DFT results

## amorphous InGaZnO4 (cooled at 3 K/ps), O atom (bonded to 1 In and 2 Ga; to 2 In and 1 Ga without the defect; 2.89 Å from the defect) at an O vacancy (charge 0; the missing O was bonded to 1 Ga and 2 Zn; nearest metals Ga at 1.4 Å, Zn at 1.8 Å, Zn at 1.9 Å, Ga at 2.9 Å and Ga at 3.0 Å)
LAK on r2SCAN geometries results
remark: such values missed their lab check; a learned potential made the glass; the sign means little, as η is near 1
¹⁷O QCC (C_Q): -3.54 MHz